MnRu3 (space group P63/mmc), (10-13) surface / r²SCAN / surface energy σ 2.73 J/m²
Ag1 Al12 Er4 (100) surface (space group Im-3m) / r²SCAN / surface energy σ 1.33 J/m²